Computed values

| compound | space group | case | functional | formation energy E_f [eV] |
|---|---|---|---|---|
| ordered CuAl0.5Ga0.5S2 | I-4, no. 82 | neutral antisite aluminum on the gallium sublattice, 32-atom host supercell, chemical potentials taken from the elemental phases | MACE-MPA-0 (machine-learned potential) | -0.92 |